compound; symmetry; method; electron effective mass m_n* (density of states) [m_0]; N_C (300 K) [cm^-3]; ΔE to next CB [eV]; hole effective mass [m_0]; hole DOS mass m_dh [m_0]; VB effective density of states at 300 K [cm^-3]
Ba2BrCl3; No. 115; r2SCAN+rVV10; 2.0; 6.9e+19; 0.00; 1.6; 6.4; 4.1e+20